First-principles data

Task: estimate the r2SCAN result for a Ga atom (bonded to 4 O; 2.41 Å from the defect) at interstitial H (charge -1; as a hydroxyl; nearest metals Ga at 2.4 Å, Zn at 2.5 Å, Ga at 2.6 Å, Zn at 2.6 Å and Zn at 3.0 Å) in underdense amorphous InGaZnO$_4$ of density 5.24 g/cm³ (remark: such values missed their lab check; a learned potential made the glass; metals trap two of the electrons, and in HSE06 such forms are almost never as stable as charge +1; includes a lasting rearrangement of the glass).
Answer: NQCC C_Q for Ga-71 36.2 MHz and quadrupole asymmetry parameter η 0.09